DFT results

Within rev-vdW-DF2, HfMo3Se2Te6 (space group P3m1) (uniaxially strained by -2.4% along [0001]) is found to have a volume of 24.8 A^3/atom.